crystal	functional	remark	length of the newly formed Ta–Si bond in the first product [angstrom]	Mayer's bond order for the new tantalum-silicon bond in the first-listed product	net atomic charge of Ta in the first product by Hirshfeld partitioning [e]
the gas-phase silylation TaI5 + Si2Cl6 → Ta(SiCl3)I4 + SiCl3I	ωB97X-D3(BJ)	an atom bridges the metal and another atom in the product	2.57	0.86	0.27